First-principles data

Zn on Ga's site with added H near the interface of Al2O3 on cation-terminated In0.5Ga0.5As(001), 3.4 Å into the In₀.₅Ga₀.₅As from interface 1, its upper cation-terminated (001) face against Al₂O₃
functional: HISS
remark: one site in one model; not checked against measurements
passivation reaction energy (negative if exothermic) exchanging atoms with H2 molecules (Fermi level at mid-gap of In0.5Ga0.5As): 0.12 eV